## GaIn3PSb3 (space group No. 160), (11-20)-oriented surface, slab thickness = 4.4 Å
HISS results
CBM depth below vacuum: 3.6 eV

## SmAsTe (space group No. 62)
SevenNet-l3i5 (machine-learned potential) results
enthalpy of formation: -1.2 eV/atom